formula	symmetry	case	theory	remark	result	measured
Sr2OCl2	Cmmm	-	GGA-PBE	-	electron effective mass 0.60 m0	-
B2 MnPd	-	-	GGA-PBEsol	not the ground state	electronic DOS g(EF) 0.594 states/eV per atom; degree of spin polarisation around EF -54.15 %; maximum atom-resolved spin moment 3.771 μB	MnPd (P4/mmm): ordered moment = 4.4 μB (for Mn, neutron diffraction)
In2GaBi3	C222	-	GGA-PBEsol	-	formation energy from the elements 0.02 eV per atom	-
InB2N3	-	sheet, in-plane uniaxial ε = +3%, ⊥ shortest lattice translation	GGA-PBE	-	ionisation energy 5.19 eV	-